We ran r2SCAN on LaPt4Ga2Al (R-3m) and found that its calculated bandgap energy is 0.00 eV.
When In2WO4 (P-3m1) is calculated with r²SCAN+U, the density is 5.86 g cm⁻³.
When the 121Sb Mössbauer spectrum of La3SbSe6 (Cmc21) is calculated with r²SCAN+rVV10, the isomer shift (IS) at the Sb site relative to InSb is -6.62 mm/s, the Sb quadrupole coupling constant is 2.73 mm/s, the EFG tensor eigenvalue V_zz for Sb is -6.23 ×10²¹ V/m² and the η_Q(Sb) is 0.46.
We ran r2SCAN on BaAg2In2 (I4/mmm) and found that its mean atomic volume is 27.3 Å3/atom.
When HfRh5Al4 (P4/mmm) is calculated with r2SCAN, the electronic density of states at the Fermi level N(E_F) is 0.23 per eV per atom.
When Li4Y3PaSe8 (R-3m) is calculated with r2SCAN, the electronic density of states at the Fermi level N(E_F) is 0.35 per eV per atom.
When NbWB2 (Amm2) is calculated with r2SCAN, the bare Drude plasma energy is 6.25 eV, the lowest unscreened intraband plasma energy over electric-field directions is 5.53 eV, the Q_LSP (−ε′/ε″) at 633 nm is 0.06, the α_s (opaque sample) is 39 %, the visible transmittance T_vis at a film thickness of 10 nm is 25 % and the hyperbolic bandwidth is 0.00 eV.
We ran r2SCAN on Ni4Si (I4/m) and found that its plasma frequency is 4.49 eV, its Fermi velocity v_F (rms) is 3.06 ×10⁵ m/s, its ρλ is 8.15 ×10⁻¹⁶ Ω m², its min. plasma freq. is 4.14 eV, its plasma frequency along the direction where it is highest is 4.65 eV and its figure of merit ρλ along the optimal transport axis is 7.85 ×10⁻¹⁶ Ω m².